| Crystal | Space group | Functional | avg. NN distance at the Ru site (10 neighbors) [angstrom] |
|---|---|---|---|
| monoclinic RuNi7Si8 | Cm | r2SCAN meta-GGA | 2.529 |
| monoclinic Mg2Ru2Ga3 | C2/m | r2SCAN meta-GGA | 2.696 |